First-principles data

According to r²SCAN ΔSCF on r²SCAN+rVV10 geometries, a surface Zn atom (bonded to 4 O; 1.2 Å below the adsorbate-free surface's top heavy atom; one of 2 alike) beside the adsorbed product of the step O-H* + ZnEt2 → O-ZnEt* + C2H6 on (0001)-oriented wurtzite-phase ZnO, surface-hydroxylated to 5.6 bridging OH groups/nm² (θ = 0.92 nm⁻²) (remark: its lab check passed, but had no case like this; the slab has an unscreened polarization field; the product may have lower forms) has a final-state component of the Zn 2p3/2 CLS (referenced to the substrate line) of 0.12 eV.